Computed values

formula  space group  case  theory  remark  result
ScAl  Pm-3m  Ca on Al's site  DFT-r2SCAN  -  Ca Bader charge 1.08 e; magnetic moment on the Ca atom 0 μB; trace of the relaxation volume tensor 20.2 Å³; closest Ca-Sc contact 3.02 Å; closest Ca-Al contact 3.29 Å
Zr–O cleavage reaction ZrF3–OSi(OH)3 + HF + H3O⁺ in water (zirconium silicate cluster model)  -  reactants plus 3 explicit H2O, preformed etchant complex conc. 1 M, incoming group attaches to the metal first  LC-ωPBE-D3(BJ)/SMD//B3LYP-D4  this method missed its lab check; in ωB97M-V/SMD it lies below a neighboring minimum, so is no barrier from that side; includes the metal's uptake of water; the metal may hold too few waters; forms with a further bridge, which can be much lower, were left out  ΔG(separated reactants → TS2) at 25 °C (H transfer) -12.8 kJ mol⁻¹
amorphous Ga2O3 (a-Ga2O3)  -  Ga atom (neighbours O at 1.90, 1.90, 1.93, 2.01 and 2.03 Å; nearest metal Ga at 2.86 Å; 3.57 Å from the defect) at an O vacancy (charge +2; the missing O was bonded to 3 Ga; nearest metals Ga at 1.4 Å, Ga at 2.0 Å, Ga at 2.3 Å, Ga at 2.7 Å and Ga at 3.3 Å)  DFT-r2SCAN  not checked against measurements; a learned potential made the glass; without the cell's charged background, about 0.2 eV higher per unit of positive charge; with the core hole its sign may differ  initial-state Ga 1s binding energy relative to the average for gallium in the defect-free film 0.00 eV; defect-induced initial-state shift in the Ga 1s binding energy of the same atom 0.34 eV
Pca2₁ ZrO2 with Ba on 3.12% and Nb on 6.25% of the cation sites  -  unstressed, one Zr29Nb2BaO64 SQS, uniform polarization inversion, SA-type oxygen displacement across the cation planes, Pbcm structure on the path  r2SCAN+rVV10  -  volume per cation site (TS) 33.57 Å³; computed band-gap energy (at the transition state) 3.5 eV
a-Ga-Zn-O (cation ratio Ga:Zn = 2:1)  -  Zn atom (bonded to 4 O; 3.89 Å from the defect) at interstitial H (charge -1; as H on metal; nearest metals Ga at 1.6 Å, Zn at 1.9 Å, Ga at 3.0 Å, Ga at 3.3 Å and Ga at 3.6 Å)  LAK on r2SCAN geometries  such values missed their lab check; a learned potential made the glass; usually not the lowest form at this charge; includes a lasting rearrangement of the glass; the sign means little, as η is near 1  ⁶⁷Zn C_Q 13.0 MHz
rutile (TiO2)  -  Co_Ti center, charge 0, spin 1/2, about C1 symmetry, nucleus: O with 3 Ti at 1.94 to 1.96 Å, 4.05 Å from the atom with the most spin  DD-PBE0 on HSE06 geometries  a lower, rearranged state exists  isotropic hyperfine parameter a for ¹⁷O -0.43 MHz; uniaxial hyperfine constant b of the oxygen-17 nucleus (A∥ = a + 2b) -0.82 MHz; nuclear quadrupole coupling constant of ¹⁷O 1.50 MHz; Voronoi atomic spin population ρ 0.004 electrons
Ir-site Ni at the [1-10] symmetric tilt Σ3 (112) grain boundary in CsCl-type IrAl  -  solute concentration at the boundary of 1 atom/0.88 nm²  RPBE  not checked against measurements  lowest segregation energy, referenced to a substitutional site in bulk IrAl (negative values favour segregation) -0.29 eV
HfO2  Pca21  Mg on Hf's site next to Si on Hf's site, charge -2, C1 symmetry, local vibrational mode: the 2nd highest of 2, mainly a stretch of O-Si  HSE06 at r2SCAN's lattice  its lab check passed, but had no case like this; the structure may be metastable in r2SCAN; may lie within the host's longitudinal optical band  harmonic wavenumber 806 cm⁻¹